Calculated properties

Formula; System; Functional; Remark; Result
clean Si(111)-2×2 with adatoms; "reaction SnH4(g) → SnH3* + H* (dissociative adsorption; SnH3 goes to the Si adatom and H to the Si rest atom) at an adatom and the nearest rest atom (bare Si and bare Si), 1.54 nm² cell"; rev-vdW-DF2//r2SCAN+rVV10; not checked against measurements; "adsorption energy before reaction (negative if bound) -0.29 eV; reaction energy at the most stable site found, from separated reactants to product -2.03 eV"
α-cristobalite SiO₂(101) with 4.9 Q3 silanols (single Si-OH) per nm²; "reaction Si-O-H* + HfCl4 → Si-O-HfCl3* + HCl (next cycle's ligand exchange; following O-H* + SiCl4 → O-SiCl3* + HCl and then O-SiCl3* + H2O → O-SiCl2(OH)* + HCl and then O-SiCl2(OH)* + H2O → O-SiCl(OH)2* + HCl and then O-SiCl(OH)2* + H2O → O-Si(OH)3* + HCl; the grafted Si is bonded to one O of the surface), 1.63 nm² slab cell"; HSE06-D3(BJ)//r2SCAN+rVV10; not checked against measurements; "adsorption energy before reaction (negative if bound) -1.53 eV; E_rxn (separated products vs. separated reactants) -0.64 eV; ΔE_rxn from the separated reactants to the adsorbed products, prior to desorption -0.94 eV; energy required to desorb the gaseous product 0.30 eV"